Computed values

| Compound | Symmetry | System | Method | Result |
|---|---|---|---|---|
| CaHf4O9(1-11) slab | P-1 | - | r2SCAN | E_surf 1.1 J m⁻² |
| Y2AlSi | P21/m | - | r²SCAN, from the elastic constants | polycrystalline P-wave velocity V_P 6.12 km/s; polycrystalline shear wave velocity v_s 3.72 km/s; elastic Debye temperature 424 K |
| Th3Tl5 | Cmcm | (111) surface | r²SCAN+rVV10 | E_vac − E_F 4.0 eV |
| BiO2 | C2/c | (100) surface | r2SCAN | E_surf 0.7 J m⁻² |
| Ti5S8(110) slab | C2/m | slab: large | r2SCAN | r²SCAN ΔE_ads(Cl) -0.93 eV; OH adsorption energy (r2SCAN) -0.63 eV; r2SCAN adsorption energy of Cl relative to that of OH -0.30 eV |
| La4O4N(10-14) slab | R-3m | - | r²SCAN+rVV10 | E_surf 1.1 J m⁻² |
| BaCaO2 | Pnma | - | r²SCAN+rVV10 | formation enthalpy -3.0 eV/atom |
| CaGeF6 | R-3 | - | an optimally tuned hybrid (PBE-based) | tuned short-range Hartree–Fock exchange fraction 44.1 %; spread of the Wannier function used for tuning 0.86 Å² |